DFT results

At the B3LYP-D4/C-PCM level, the second transition state in the aqueous cleavage of the Si-H bond of Si(OSiH3)2(SiH3)-H (a cluster model of silicon's native oxide) by water (helped by H3PO4) (3 further explicit waters, etchant at 1 mol/L, associative path; at this point: Si-H breaks and H transfer) shows a distance between the central Si and the leaving H of 1.760 angstrom and a magnitude of the imaginary frequency ν‡ of 929 cm-1.

At the B3LYP-D4/C-PCM level, the first transition state in the aqueous cleavage of the Si-H bond of Si(OSiH3)2(SiH3)-H (a cluster model of silicon's native oxide) by HF2⁻ with NH4⁺ (3 further explicit waters, etchant at 1 mol/L, its parts already together, associative path; at this point: Si-F forms) shows a distance between the central Si and the leaving H of 1.476 angstrom, a magnitude of the imaginary frequency ν‡ of 60 cm-1, a length of the forming Si–F bond of 2.118 angstrom and an angle θ between the incipient bond and the bond to the leaving group (LG) of 80 degrees.

According to ωB97X-D3(BJ), the activated complex through which SiH3N(CH3)2 and SnCl4 exchange ligands in the gas phase to form SiH2ClN(CH3)2 and SnHCl3 (via the spin-singlet route) has a breaking Si–H bond length of 1.71 angstrom, a Mayer bond order for the Si-H bond being cleaved of 0.41, a breaking Sn–Cl bond length of 2.44 angstrom, a Mayer bond order for the Sn-Cl bond being cleaved of 0.65, a length of the forming Si–Cl bond of 2.47 angstrom and a Mayer bond order of the developing silicon–chlorine bond of 0.50.

According to ωB97X-D3(BJ), the gas-phase ligand exchange IrH3F3 + SiH4 → IrH4F2 + SiH3F has a Si–H bond length (reacting bond, second reactant) of 1.48 angstrom, a Mayer bond order of the second reactant's reacting silicon–hydrogen bond of 0.96 and a Hirshfeld partial charge on the Si atom of the second reactant of 0.29 e.